Compound	Symmetry	System	Theory	Remark	Result
tetrabromomethane phase II	-	pressure: 8 GPa	r²SCAN+rVV10	-	mean electron mass 1.43 m_e
orthorhombic TiRuCoAl	Pmmm, No. 47	-	PET-OMat-S (machine-learned potential)	without LO-TO splitting	top optical phonon 375 cm-1
tetragonal Ta₃MoC₄	I4/mmm, No. 139	-	GGA-PBEsol	-	elastic constant C33 778.0 GPa; elastic constant C44 169.2 GPa; Poisson's ratio (Hill average) 0.238; longitudinal speed of sound in a polycrystal 6.953 km/s; transverse speed of sound in a polycrystal 4.079 km/s; elastic Debye temperature 609.9 K
orthorhombic Os₂Au₅Si	Pbam, No. 55	-	GGA-PBEsol	-	density of states within about 0.4 eV of the Fermi level 0.597 states/eV per atom